## tetragonal Ga$_4$AgY$_5$ (P4/mmm, No. 123)
r2SCAN results
intraband plasma frequency: 2.93 eV
v$_F$,rms: 3.75 ×10⁵ m/s
product of electrical resistivity ρ and carrier mean free path λ: 25.2 ×10⁻¹⁶ Ω m²
lowest plasma frequency ω$_p$: 1.89 eV
maximum Drude plasma frequency: 3.33 eV
ρλ product along the best axis: 19.5 ×10⁻¹⁶ Ω m²